Mo Σ3(110) twist GB with O_i at site 1 by LDA (Quantum ESPRESSO, on a learned potential's structure, mesh ang: 40) -> GB segregation energy E_seg per defect -1.41 eV, grain boundary energy -0.456 J m⁻²